DFT results

At the DFT (r2SCAN) level, RuGaSrO5 (space group C2/c) shows a highest magnetic moment on any atom of 1.42 Bohr magnetons, a μ_0M_s of 0.00 T and a FM stabilisation energy against the most favourable competing order of -128.4 meV per magnetic atom. According to DFT-PBE, In2Co (space group Fddd) has a highest magnetic moment on any atom of 0.50 Bohr magnetons, a μ_0M_s of 0.00 T, a modulus of the electron spin polarization P(E_F) of 0.0 % and a FM stabilisation energy against the most favourable competing order of -1 meV per magnetic atom. At the DFT (r2SCAN) level, Sr3YTi2O8 (space group P4mm) (remark: the magnetic order is undecided) shows a highest magnetic moment on any atom of 0.30 Bohr magnetons, a μ_0M_s of 0.04 T, a modulus of the electron spin polarization P(E_F) of 67 % and a FM stabilisation energy against the most favourable competing order of 1 meV per magnetic atom. According to DFT (r2SCAN), PbFe4SbO8 (space group P1) has a highest magnetic moment on any atom of 3.74 Bohr magnetons and a μ_0M_s of 0.00 T. At the r2SCAN+U level, NiCuKF6 (space group P42/mmc) shows a highest magnetic moment on any atom of 1.61 Bohr magnetons and a μ_0M_s of 0.00 T. At the r2SCAN+U level, Mn3NiLiF12 (space group Fdd2) (remark: the magnetic order is undecided) shows a highest magnetic moment on any atom of 3.37 Bohr magnetons, a μ_0M_s of 0.81 T and a FM stabilisation energy against the most favourable competing order of 0.7 meV per magnetic atom. According to DFT (r2SCAN), CeTl (space group Cmcm) has a highest magnetic moment on any atom of 1.15 Bohr magnetons, a μ_0M_s of 0.00 T, a modulus of the electron spin polarization P(E_F) of 0.0 % and a FM stabilisation energy against the most favourable competing order of -4 meV per magnetic atom. According to r2SCAN+U, potassium hexafluorocobaltate(III) (space group Cmmm) has a highest magnetic moment on any atom of 3.17 Bohr magnetons, a μ_0M_s of 0.00 T and a FM stabilisation energy against the most favourable competing order of -1 meV per magnetic atom.